Na3As-type Na₃Sb
functional: HSE
computed direct band gap: 1.05 eV
computed energy gap including spin-orbit interaction: 0.86 eV
experiment: band gap = 1.1 eV (α), band gap = 1.1 eV (hexagonal, n-type photocathode)

Mg4Rh5In (R-3m)
functional: r²SCAN
computed bandgap energy: 0.00 eV

Ti3SiN2 (P63/mmc), (10-11) surface
functional: r²SCAN
γ_surf: 1.91 J m⁻²

RbBrF₄ (#140)
functional: r2SCAN+U
ρ: 3.41 g/cm³
E_hull (compound itself excluded from the hull): -63 meV per atom